Calculated properties

crystal & case & theory & remark & passivation reaction energy (negative = exothermic) with H$_{2}$ and O$_{2}$ molecules as reservoirs, E$_{F}$ at mid-gap of Si [eV] & passivation reaction energy (negative if exothermic) from H2O (Fermi level at mid-gap of Si) [eV] \\
\hline
O vacancy with added H and OH near the interface of HfO2/SiO2 on Si(001) & 0.1 Å inside the amorphous SiO$_{2}$ layer from interface 1, the top (001) Si face & r2SCAN & one site in one model; a lower structure may be missing; not checked against measurements & -3.40 & -0.92 \\